First-principles data

crystal & symmetry & theory & result \\
\hline
Al$_{3}$Co$_{4}$Ge & Pmmm & r²SCAN & principal EFG component V$_{zz}$ at the Ge site -2.76 ×10²¹ V/m²; asymmetry parameter η of the Ge EFG tensor 0.85; magnitude of the Ge quadrupole coupling constant 13.1 MHz; highest Ge NQR frequency 2.05 MHz \\
BiSn$_{2}$In & I$\bar{4}$2d & r²SCAN+rVV10 & principal EFG component V$_{zz}$ at the Bi site 1.85 ×10²¹ V/m²; asymmetry parameter η of the Bi EFG tensor 0.00; magnitude of the Bi quadrupole coupling constant 18.8 MHz; highest Bi NQR frequency 3.14 MHz \\
PbMg$_{3}$C$_{4}$O$_{12}$ & R32 & r²SCAN & convex hull distance ΔE$_{hull}$ 13 meV/atom; cohesive energy 5.64 eV per atom; theoretical density 4.09 g cm⁻³; formation energy per atom including spin-orbit coupling -2.002 eV per atom \\
AuAgF$_{3}$ & Pmmn & r²SCAN & average QTAIM charge of Ag 0.78 e; average QTAIM charge of Au 1.12 e; average QTAIM charge of F -0.63 e \\
CaPd8Al4 & I4/mmm & r²SCAN & mean Bader basin volume V$_{Bader}$ of Ca 12.6 Å^3; mean Bader basin volume V$_{Bader}$ of Pd 20.4 Å^3; mean Bader basin volume V$_{Bader}$ of Al 7.0 Å^3 \\
SnAu$_{4}$Mn & P4/mmm & r²SCAN & Mn spin moment magnitude (with SOC) 4.26 μB \\
ZnAu$_{6}$ & P4/mmm & r²SCAN & N(E$_{F}$) with SOC 0.27 per eV per atom \\
Ti5CrIr4 & P4/mmm & r²SCAN & nearest-neighbour Ti–Cr distance 2.63 Å; nearest-neighbour Ti–Ir distance 2.65 Å \\